Relaxed structures from a DFT study of these cases:
- bulk wurtzite Zn0.67Mg0.33O; ordered alloy with zigzag chains of the rarer cation, stress-free
- bulk AlB2-type TiB2; stress-free
- a shorted capacitor of wurtzite Zn0.67Mg0.33O (0001) between Ti-ended TiB2(0001) electrodes; 8 cation planes thick, ordered alloy with zigzag chains of the rarer cation, AlB2-type TiB2 strained to fit the film, single domain

They can include metastable forms, forms that only their symmetry keeps from distorting, and reference structures, such as a clean host or a free molecule. Many lattices were held, and may come from another functional. Learned potentials proposed many of the starting structures, and made any amorphous part.

A periodic stack of film and electrode (24 B, 8 Mg, 24 O, 16 Ti and 16 Zn atoms), relaxed in r2SCAN+rVV10 with its third lattice vector free:
88
Lattice="5.6074 0 0 -2.8037 4.8578 0 1.1352 -1.3836 33.1395" pbc="T T T"
Zn 2.763 1.641 0.042
O 0.002 3.275 1.701
O 0.035 0.015 1.856
O 2.807 1.618 1.912
Mg 1.889 -0.018 2.544
Zn -0.887 1.661 2.523
Zn 1.844 3.269 2.53
O 1.86 0.018 4.483
O 4.689 1.649 4.47
O 1.868 3.283 4.474
Mg 5.607 0.034 5.138
Zn 2.806 1.649 5.116
Zn 0.003 3.267 5.159
O 5.639 0.036 7.085
O 2.817 1.644 7.081
O 0.013 3.284 7.109
Mg 1.885 0.04 7.747
Zn 4.691 1.649 7.727
Zn 1.896 3.275 7.727
O 1.851 0.041 9.7
O 4.685 1.645 9.687
O 1.882 3.292 9.689
Zn 2.809 1.662 10.313
Zn 0.004 3.275 10.313
Mg 5.601 0.041 10.361
O 5.63 0.047 12.331
O 2.827 1.661 12.267
O 0.018 3.288 12.271
Mg 1.916 0.05 12.911
Zn 4.679 1.695 12.941
Zn 1.876 3.252 12.932
O 1.879 0.055 14.859
O 4.661 1.697 14.908
O 1.858 3.241 14.892
Mg 5.597 0.035 15.348
Zn 2.806 1.662 15.744
Zn -0.015 3.301 15.674
Zn 3.157 -0.055 17.704
Zn 3.864 3.118 17.987
Mg 1.07 1.926 18.13
O 2.454 1.045 19.398
O -0.27 1.1 19.407
O 1.099 3.475 19.414
Ti 3.913 0.259 20.642
Ti 1.093 0.254 20.665
Ti -0.302 2.68 20.677
Ti 2.496 2.681 20.672
B 2.501 -0.555 22.278
B 5.3 -0.557 22.282
B -0.307 1.06 22.323
B 2.501 1.06 22.322
B 1.097 1.871 22.287
B 3.901 1.87 22.282
B -1.707 3.491 22.305
B 1.097 3.493 22.323
Ti 1.096 0.249 23.962
Ti 3.899 0.251 23.968
Ti -0.308 2.681 23.961
Ti 2.499 2.681 23.962
B 2.497 -0.559 25.625
B 5.301 -0.559 25.624
B -0.307 1.06 25.628
B 2.497 1.06 25.629
B 1.095 1.87 25.626
B 3.899 1.87 25.624
B -1.709 3.489 25.627
B 1.095 3.489 25.629
Ti 1.095 0.251 27.287
Ti 3.9 0.251 27.284
Ti -0.306 2.678 27.287
Ti 2.496 2.678 27.288
B 2.498 -0.56 28.941
B 5.299 -0.56 28.939
B 3.898 1.867 28.939
B -0.305 1.06 28.955
B 2.495 1.06 28.957
B 1.094 1.868 28.954
B -1.709 3.488 28.95
B 1.095 3.486 28.957
Ti 1.092 0.235 30.571
Ti 3.898 0.249 30.55
Ti -0.32 2.684 30.572
Ti 2.506 2.684 30.574
O 2.496 -0.56 31.968
O 5.299 -0.554 31.963
O 3.901 1.867 31.965
Zn 1.115 1.874 32.884
Mg 6.693 -1.371 33.088
